Calculated properties

| Formula | Space group | Theory | Result |
|---|---|---|---|
| CuPtPd$_2$ | #65 | r2SCAN meta-GGA | shear modulus G 69.8 GPa; modulus of elasticity in tension 188 GPa; Poisson ratio 0.35; density ρ 13.7 g/cm3; B 203 GPa; universal anisotropy factor A$_U$ 0.75 |
| ReRbO$_2$F$_4$ | #113 | r2SCAN+rVV10 shifted to the HSE06 gap | direct optical absorption onset E$_{onset}$ at 1 μm⁻¹ 5.11 eV; theoretical energy difference ΔE (absorption onset minus band gap) 0.01 eV; direct optical absorption onset E$_{onset}$ at 10 μm⁻¹ 6.06 eV; optical absorption coefficient for vertical transitions at a wavelength of 589 nm 0.00 per μm; maximum theoretical PV efficiency for a 0.5-micrometer-thick absorber (direct absorption only) 0.0 % |
| SnCuTeO$_6$ | #15 | r2SCAN meta-GGA | electron mass 28° off the [10$\bar{1}$] direction 15 m_0; electron mass 3° off the [101] direction 30 m_0; effective mass of electrons along the crystallographic b axis 39 m_0 |
| HgErCsS$_3$ | #63 | r2SCAN+rVV10 | m$_e$*[001] 0.31 m_0; effective electron mass in the a direction 0.35 m_0; effective mass of electrons along the crystallographic b axis 0.63 m_0 |
| ZrH$_2$S | #59 | HSE06 hybrid DFT | theoretical bandgap 0.0 eV |
| C$_{12}$H$_{10}$CuN$_6$S$_2$ | #15 | r2SCAN+rVV10 | effective electron mass in the a direction 30 m_0 |
| CsAmS$_2$O$_8$ | #147 | r2SCAN meta-GGA | S quadrupolar coupling constant C$_Q$ (absolute value) 4.81 MHz; frequency of the uppermost S NQR line 2.40 MHz |
| Pd4Cu2Ag | R-3m | r2SCAN meta-GGA | resistivity–mean free path product along the worst axis 17.8 ×10⁻¹⁶ Ω m² |
| Pd$_2$Ba$_3$O$_7$ | #139 | r2SCAN meta-GGA | DOS(E$_F$) 0.56 per eV per atom |
| Mn2Fe3V(PO4)6 | R3 | r2SCAN+U | zz component of the V electric-field-gradient tensor in its principal axis system 0.54 ×10²¹ V/m²; EFG asymmetry (V) 0.00; V quadrupolar coupling constant C$_Q$ (absolute value) 0.684 MHz; frequency of the uppermost V NQR line 0.147 MHz |
| RbInPo2 | I4/mcm | r2SCAN+rVV10 | theoretical direct band gap with SOC 0.87 eV |
| AuAgNa$_2$Te$_2$ | #187 | r2SCAN+rVV10 | Fermi-level density of states g(E$_F$) in the presence of SOC 0.011 per eV per atom |
| Cs3PbHg2F9 | P-3m1 | r2SCAN meta-GGA | ⟨q$_{Bader}$⟩(Cs) 0.92 e; ⟨q$_{Bader}$⟩(Pb) 1.60 e; ⟨q$_{Bader}$⟩(Hg) 1.30 e; ⟨q$_{Bader}$⟩(F) -0.77 e |
| Al$_2$BaGe$_2$ | #139 | r2SCAN meta-GGA | electron occupation of the 5p subshell per barium atom 6.0; Ba 5p-band center vs. E$_F$ (occupied states) -14.16 eV; electron occupation of the 3p subshell per aluminum atom 1.9; Al 3p-band center vs. E$_F$ (occupied states) -4.90 eV; electron occupation of the 4s subshell per germanium atom 1.4; Ge 4s-band center vs. E$_F$ (occupied states) -8.06 eV |
| KLaP2S6 | P21/c | r2SCAN meta-GGA | ratio of bulk modulus to shear modulus 1.94; longitudinal speed of sound 3.82 km s⁻¹; transverse wave speed c$_T$ 2.11 km s⁻¹; Debye velocity 2.35 km s⁻¹; Debye temp. 240 K; minimum lattice thermal conductivity κ$_{min}$ 0.53 W/(m K) |
| Cu$_4$As | #87 | r2SCAN meta-GGA | CIE L* 83; CIELAB a* (+ red, − green) 1; b* value 3; C*$_{ab}$ 3 |